First-principles data

rev-vdW-DF2//r2SCAN+rVV10 gives bis(cyclopentadienyl)dihydridomolybdenum adsorbed on a full inhibitor layer of aniline (bound by aniline → C6H6N* + ½ H2; 4.5 per nm²) on clean TiN(100) surface (1.78 nm² cell) (remark: not checked against measurements; its electronic state is in doubt) a molecular adsorption energy (negative if bound) of -0.47 eV.

RPBE//r2SCAN+rVV10 predicts that H2O adsorbed on a full inhibitor layer of ethanol (bound by EtOH → C2H5O* + ½ H2; 5.7 per nm²) on bare Ru(0001) (1.57 nm² cell) (remark: r2SCAN+rVV10 missed its lab check on layers' densities and losses; includes a rearrangement of the surface) has a molecular adsorption energy (negative if bound) of 0.09 eV.

r2SCAN+rVV10 gives H2 adsorbed on amorphous Si3N4 with 4.3 NH2 and 4.3 NH per nm², carrying the product of N-H* + Ru(EtCp)(dmpd) → N-Ru(EtCp)* + Hdmpd (1.16 nm² cell) (remark: not checked against measurements; includes a rearrangement of the surface; one patch of a glass that a learned potential made; the precursor's own reaction is doubtful; the reference surface relaxed to a lower form; the slab has a lower form) a molecular adsorption energy (negative if bound) of -0.30 eV.

HSE06-D3(BJ)//r2SCAN+rVV10 predicts that trimethylindium adsorbed on non-crystalline HfO2 with 6.7 surface OH groups per square nanometer (1.19 nm² cell) (remark: not checked against measurements; one patch of a glass that a learned potential made) has a molecular adsorption energy (negative if bound) of -1.37 eV.

optB88-vdW//r2SCAN+rVV10 gives (cyclopentadienyl)tris(dimethylamido)hafnium adsorbed on a full inhibitor layer of bis(dimethylamino)dimethylsilane (bound by SiMe2(NMe2)2 → SiC4H12N* + C2H6N*; 1.3 per nm²) on clean (110) surface of tungsten (1.48 nm² cell) (remark: not checked against measurements) a molecular adsorption energy (negative if bound) of -0.90 eV.

optB88-vdW//r2SCAN+rVV10 gives bis(ethylcyclopentadienyl)ruthenium adsorbed on a full inhibitor layer of bis(dimethylamino)dimethylsilane (bound by SiMe2(NMe2)2 + H* → SiC4H12N* + C2H7N; 2.1 per nm²) on non-crystalline SiO2 with 4.1 surface OH groups per square nanometer (1.45 nm² cell) (remark: not checked against measurements; one patch of a glass that a learned potential made; the slab has a lower form) a molecular adsorption energy (negative if bound) of -1.10 eV.

r2SCAN+rVV10 gives bis(cyclopentadienyl)dihydridomolybdenum adsorbed on a full inhibitor layer of acetic acid (bound by AcOH + OH* → C2H3O2* + H2O; 5.4 per nm²), less one molecule per cell, on non-crystalline Al2O3 with 7.2 surface OH groups per square nanometer (1.11 nm² cell) (remark: not checked against measurements; one patch of a glass that a learned potential made; the reference layer relaxed to a lower form; the slab has a lower form) a molecular adsorption energy (negative if bound) of -0.79 eV.

rev-vdW-DF2//r2SCAN+rVV10 predicts that MoO2Cl2 adsorbed on a full inhibitor layer of diethyl sulfide (bound by Et2S → C2H5S* + C2H5*; 2.6 per nm²) on bare Mo(110) (1.54 nm² cell) (remark: not checked against measurements; the inhibitors move aside, over an unknown barrier) has a molecular adsorption energy (negative if bound) of -3.47 eV.

RPBE//r2SCAN+rVV10 predicts that pyrrole adsorbed on clean (111) surface of copper (0.88 nm² cell) (remark: not checked against measurements) has a molecular adsorption energy (negative if bound) of 0.37 eV.